First-principles data

According to LAK on r2SCAN geometries, an O atom (bonded to 2 In and 1 Ga; 3.75 Å from the defect) at interstitial H (charge -1; as H on metal; nearest metals In at 2.0 Å, In at 2.1 Å, In at 2.1 Å, In at 2.4 Å and In at 4.0 Å) in amorphous indium-gallium oxide (3:1 In:Ga) (remark: such values missed their lab check; a learned potential made the glass; usually not the lowest form at this charge) has a C_Q(¹⁷O) of 5.05 MHz. According to r²SCAN, an O atom (bonded to 1 In and 3 Zn; 3.89 Å from the defect) at interstitial H (charge +1; as a hydroxyl; nearest metals Zn at 2.3 Å, Zn at 2.4 Å, In at 2.5 Å, Zn at 2.5 Å and Zn at 2.6 Å) in amorphous indium-zinc oxide (1:2 In:Zn) (remark: such values missed their lab check; a learned potential made the glass) has a C_Q(¹⁷O) of -3.09 MHz and an asymmetry parameter η of the electric field gradient tensor of 0.64. According to r²SCAN, an O atom (bonded to 1 In, 1 Ga and 2 Zn; 3.49 Å from the defect) at an O vacancy (charge 0; the missing O was bonded to 4 Zn; nearest metals Zn at 1.6 Å, Zn at 1.6 Å, Zn at 1.7 Å, Zn at 2.1 Å and Ga at 3.5 Å) in amorphous In-Ga-Zn oxide (In:Ga:Zn = 5:1:6) (remark: such values missed their lab check; a learned potential made the glass) has a C_Q(¹⁷O) of 2.08 MHz and an asymmetry parameter η of the electric field gradient tensor of 0.81. At the r²SCAN level, an O atom (bonded to 2 Ga and 1 Zn at 1.83 to 1.93 Å) in amorphous gallium-zinc oxide (1:1 Ga:Zn) (sample 6, generated by quenching, no defect introduced) (remark: such values missed their lab check; a learned potential made the glass) shows a C_Q(¹⁷O) of 4.23 MHz and an asymmetry parameter η of the electric field gradient tensor of 0.72.